First-principles data

InGaZnO4 in the amorphous state, Ga atom (bonded to 5 O; 3.45 Å from the defect) at an O vacancy holding one H (charge -1; as H on metal; the missing O was bonded to 1 In, 2 Ga and 1 Zn; nearest metals Zn at 1.8 Å, Ga at 2.2 Å, Ga at 2.4 Å, In at 2.5 Å and Ga at 2.9 Å) | HSE06 on r2SCAN geometries (remark: such values missed their lab check; a learned potential made the glass; it may ionize in a larger cell; metals trap two of the electrons, and in HSE06 such forms are almost never as stable as charge +1; includes a lasting rearrangement of the glass) | ⁷¹Ga quadrupolar coupling constant C_Q -21.5 MHz